- NiAuIn (Imma, orthorhombic): MS-B86bl density of states within about 0.2 eV of the Fermi energy 0.465 states/eV per atom
- wurtzite MnTe (P63mc): DFT (PBEsol) (remark: not the ground state) net magnetization 2.46 μ_B/atom
- C2H9N4O4As (Cc, monoclinic): RS-DDH theoretical E_gap 8.38 eV
- RbCdCl2Br (P4/mmm): hybrid DFT (HSE06) V/N 30.5 Å3/atom